LuNi2Bi (F-43m) by r2SCAN meta-GGA -> mean atomic volume 17.8 Å³ per atom
tetragonal Fe2NiLi3F12 (I4_1md, #109) by r2SCAN+U -> ρ 3.66 g/cm3
monoclinic CsPH2 (P2_1/m, #11), gap: G0W0, wavelength: 589, thickness: 500 by an independent-particle absorption spectrum (r2SCAN, shifted to G0W0's gap) -> reciprocal dispersive power 26.2
monoclinic OsNi2Re2W (P2_1/m, #11) by r2SCAN meta-GGA -> ρ 17.76 g/cm3, cohesive energy Ec 6.70 eV per atom, DOS at the Fermi level 0.787 per eV per atom